According to r²SCAN, a neutral vacancy on the Ir sublattice (VIr) (site 1 of 2) in orthorhombic Ir2Ni (space group Pnma) (24-atom supercell) has a density of states within about 0.4 eV of the Fermi level of 1.283 states/eV per atom.

At the HSE06 level, RhSn2 (space group I4/mcm) (remark: doubtful: it includes the strain energy of another functional's geometry) shows an energy of formation of -0.51 eV per atom.

At the PBEsol+D3 level, a Br-for-Te substitution (BrTe) in monoclinic CuInSTe (space group Cc) (sublattice concentration 1/8) (remark: doubtful: it includes the strain energy of another functional's geometry) shows a substitution energy of 0.12 eV.

At the SCAN+rVV10 level, a neutral vacancy on the Ta sublattice (VTa) in monoclinic TaRu3 (space group C2/m) (32-atom supercell) shows a density of states within about 0.4 eV of the Fermi level of 1.069 states/eV per atom.

At the MS0 level, the (11-20) surface of NaLi2LaP2 (space group P-3m1) (4.3 Å film) (remark: doubtful: it includes the strain energy of another functional's geometry) shows a surface energy of 0.71 J/m².

According to r²SCAN, orthorhombic WMo(010) (space group Amm2) (4.4 Å thick) has a mean distance to the nearest neighbour of 2.561 Å, a distance between the film's outermost nuclei of 2.065 Å and a shortest distance between two atoms of 2.551 Å.

At the r²SCAN+SOC level, monoclinic TlHfS2F(010) (space group P21/m) (5.5 Å thick) shows an ionization potential of 5.68 eV.

At the GAM level, tetragonal CuGa2AsS2 (space group I-4m2) (remark: doubtful) shows a calculated widest gap near the Fermi level of 0.486 eV.